With r²SCAN+rVV10, we obtain for initially bare tetragonal SrTiO3(001), SrO-ended, after replacing 0.8 O per nm² by S (A = 1.21 nm² per surface cell) (remark: from a provisional projection) a mean S-Ti ICOHP (added S bonded to 4 Sr and 1 Ti) of -1.64 eV, a mean S-Ti bond order ICOBI (added S bonded to 4 Sr and 1 Ti) of 0.35, a mean S-Sr ICOHP (added S bonded to 4 Sr and 1 Ti) of -1.13 eV and a mean S-Sr bond order ICOBI (added S bonded to 4 Sr and 1 Ti) of 0.19.